{"compound": "BaSn2", "space_group": "P-3m1", "method": "r2SCAN", "modulus of rigidity (G) [GPa]": 22, "Young modulus [GPa]": 55}
{"compound": "Na₉Li₄Fe₃Zr₃Ti₅O₂₇", "space_group": "P1, no. 1", "method": "r2SCAN", "modulus of rigidity (G) [GPa]": 56, "Young modulus [GPa]": 142}